Within HSE, a (010)-cut slab of NiRuMo (approximately 8 Å thick, indexed in the unit cell of the ordered structure) is found to have a work function Φ of 4.80 eV. A chromium dopant on a scandium site (Cr(Sc)) in orthorhombic perovskite ScYO3 (1 of 8 replaced) was studied in r2SCAN+rVV10 (remark: doubtful: it includes the strain energy of another functional's geometry), where its substitutional energy equals 3.44 eV. The (110) face of Al4ZnNi (I41/amd, #141) (4.1 Å slab) was studied in HSE, where its electronic DOS in a window of about ±0.2 eV centered on the Fermi energy equals 0.429 states/eV per atom. PtCaGe (P21/c, #14) was studied in PET-OMAD-S (machine-learned potential) (remark: without LO-TO splitting), where its highest phonon wavenumber at q = 0 (without LO–TO splitting) equals 259 cm^-1.